| Compound | Space group | Functional | Direct-transition absorption onset at α = 1 × 10⁴ cm⁻¹ [eV] | Calculated absorption onset relative to the band gap [eV] | Direct-transition absorption onset at α = 10 × 10⁴ cm⁻¹ [eV] | Absorption coefficient at 589 nm from direct transitions [per μm] | Limiting efficiency of a 0.5-micrometre-thick solar cell based on the direct absorption spectrum [%] |
|---|---|---|---|---|---|---|---|
| C$_{26}$H$_{38}$N$_{2}$ | No. 2 | r2SCAN+rVV10 shifted to the HSE06 gap | 5.04 | 0.04 | 5.67 | 0.00 | 0.0 |
| cesium thallium actinium chloride CsTl$_{2}$AcCl$_{6}$ | No. 146 | r2SCAN+rVV10 shifted to the HSE06 gap | 5.32 | 0.22 | 5.39 | 0.00 | 0.0 |
| cesium strontium tantalum sulfide CsSrTaS$_{4}$ | No. 11 | r2SCAN+rVV10 shifted to the HSE06 gap | 3.78 | 0.27 | 3.95 | 0.00 | 0.4 |
| Li2PaNpO6 | R-3 | r2SCAN shifted to the HSE06 gap | 3.17 | 0.25 | 5.05 | 0.00 | 2.4 |
| AgMg$_{4}$(AsO$_{4}$)$_{3}$ | No. 122 | r2SCAN shifted to the HSE06 gap | 5.04 | 1.11 | 6.08 | 0.00 | 0.0 |
| thorium molybdenum nitride Th$_{3}$MoN$_{6}$ | No. 36 | r2SCAN shifted to the HSE06 gap | 3.39 | 0.31 | 3.58 | 0.00 | 1.7 |
| BaZn(CN2)2 | Pbca | r2SCAN shifted to the HSE06 gap | 5.30 | 0.31 | 5.83 | 0.00 | 0.0 |
| CdIn6Cl8 | R-3 | r2SCAN+rVV10 shifted to the HSE06 gap | 3.21 | 0.03 | 3.24 | 0.00 | 2.7 |
| TlH$_{2}$PO$_{4}$ | No. 2 | r2SCAN shifted to the HSE06 gap | 5.62 | 0.25 | 5.99 | 0.00 | 0.0 |
| Ba$_{2}$CaS$_{2}$I$_{2}$ | No. 139 | r2SCAN+rVV10 shifted to the HSE06 gap | 3.90 | 0.08 | 4.70 | 0.00 | 0.1 |
| RbLa(SO$_{4}$)$_{2}$ | No. 13 | r2SCAN shifted to the HSE06 gap | 7.60 | 0.04 | 7.71 | 0.00 | 0.0 |
| lithium lead cerium bromide LiPbCeBr$_{6}$ | No. 163 | r2SCAN+U shifted to the HSE06 gap | 5.49 | 1.27 | 6.20 | 0.00 | 0.0 |
| C$_{13}$H$_{14}$BrNO$_{3}$ | No. 5 | r2SCAN+rVV10 shifted to the HSE06 gap | 5.36 | 0.03 | 5.70 | 0.00 | 0.0 |
| Rb$_{3}$Ta$_{2}$NCl$_{10}$ | No. 139 | r2SCAN+rVV10 shifted to the HSE06 gap | 4.10 | 0.19 | 4.13 | 0.00 | 0.0 |
| NaSnICl2 | P21/m | r2SCAN+rVV10 shifted to the HSE06 gap | 3.58 | 0.08 | 3.85 | 0.00 | 0.9 |
| Bi$_{7}$O$_{5}$F$_{11}$ | No. 5 | r2SCAN shifted to the HSE06 gap with spin–orbit coupling | 4.74 | 0.02 | 4.99 | 0.00 | 0.0 |